DFT results

When RuCo6Cr5 (Cmmm) is calculated with DFT-r2SCAN, the DOS(E_F) is 0.56 per eV per atom.